[DFT (r2SCAN)] GeOSe2Sr (P212121), (011) slab, outermost layer Sr, subsurface Se, from the bulk band edges: ionization energy = 4.51 eV
[r²SCAN+U] F5FeSr (P21/c), (001) slab, outermost layer F, subsurface F and F, from the bulk band edges: ionization energy = 8.68 eV
[DFT (r2SCAN)] PRuSe (P21/c), (001) slab, outermost layer P, subsurface Se, from the bulk band edges: ionization energy = 5.29 eV
[hybrid DFT (HSE06)] Ag2As2BaCa (P-3m1), (01-12) slab, outermost layer Ag, subsurface As, from the bulk band edges: ionization energy = 2.93 eV
[hybrid DFT (HSE06)] CuRhS4Si (Imma), (101) slab, outermost layer Si, subsurface Cu, from the bulk band edges: ionization energy = 5.64 eV
[hybrid DFT (HSE06)] monoclinic MnMoO6Sr2, (001) slab, outermost layer 2 O, subsurface MnMo, from the bulk band edges: ionization energy = 5.74 eV
[hybrid DFT (HSE06)] Na5VO5 (Pbcm), (100) surface, ending in half a plane of Na2O2 over 2 O, from the bulk band edges: ionization energy = 4.59 eV
[hybrid DFT (HSE06)] huntite-type B4Fe3O12Tb, (10-11) slab, outermost layer 2 O, subsurface Fe, from the bulk band edges (remark: 4f levels left out): ionization energy = 8.35 eV
[DFT (r2SCAN)] Cu2Ga2SSe3 (C2), (110) slab, outermost layer Cu, subsurface Se, from the bulk band edges: ionization energy = 4.98 eV
[hybrid DFT (HSE06)] Ca2O8Pt3 (R-3m), (20-25) slab, outermost layer Ca, subsurface O, from the bulk band edges: ionization energy = 5.55 eV
[DFT (r2SCAN)] Ca3GeN3 (R-3), (10-11) slab, outermost layer Ca, subsurface N, from the bulk band edges: ionization energy = 2.64 eV
[r²SCAN+U] BaF4MoO (Pbcm), (010) slab, outermost layer 3 F, subsurface Ba, from the bulk band edges: ionization energy = 4.78 eV
[DFT (r2SCAN)] BaO5PtY2 (P4/mbm), (100) slab, outermost layer Y, subsurface 2 O, from the bulk band edges: ionization energy = 3.72 eV
[r²SCAN+rVV10] MgSeTeZn (R3m), (10-14) slab, outermost layer Mg, subsurface TeSe, from the bulk band edges: ionization energy = 5.50 eV
[DFT (r2SCAN)] Ba2O6TiZr (Fm-3m), (210) slab, outermost layer a half layer of Ba2O2, subsurface ZrTiO4, from the bulk band edges: ionization energy = 5.84 eV
[DFT (r2SCAN)] NdO9P3 (C2221), (010) slab, outermost layer 2 O, subsurface 2 P, from the bulk band edges (remark: 4f levels left out): ionization energy = 10.46 eV
[r²SCAN+U] orthorhombic perovskite CaMnO3, (001) slab, outermost layer 2 O, subsurface O, from the bulk band edges: ionization energy = 6.65 eV
[DFT (r2SCAN)] ZnSn2O5 (Cmcm), (001) surface, ending in half a plane of ZnO over O, from the bulk band edges: ionization energy = 7.09 eV
[r²SCAN+rVV10] Mg3Sb2 (P-3m1), (0001) slab, outermost layer a half layer of Mg, subsurface Sb, from the bulk band edges: ionization energy = 3.72 eV; vs measured: Mg3Sb2 (P-3m1): ionisation energy = 3.8 eV (photoemission threshold)
[hybrid DFT (HSE06)] AlFO4Sr3 (I4/mcm), (112) slab, outermost layer a half layer of Sr4O2, subsurface 2 O, from the bulk band edges: ionization energy = 3.64 eV
[hybrid DFT (HSE06)] NbS3-I, (10-2) slab, outermost layer S, subsurface a half layer of S and S, from the bulk band edges: ionization energy = 5.30 eV
[DFT (r2SCAN)] CdCuO4V (Cmcm), (100) slab, outermost layer O, subsurface CuCdVO2, from the bulk band edges: ionization energy = 5.04 eV
[hybrid DFT (HSE06)] TlEuMo2O8 (P4/nnc), (201) surface, ending in O (out of Mo2O2) over O, half a plane of Mo2O2, O, O, TlEu, O, O, O, Mo2O (out of Mo2O2) and O, from the bulk band edges: ionization energy = 8.55 eV
[DFT (r2SCAN)] cubic GaLaO3, (221) slab, outermost layer a half layer of GaO2, subsurface LaO, from the bulk band edges: ionization energy = 5.74 eV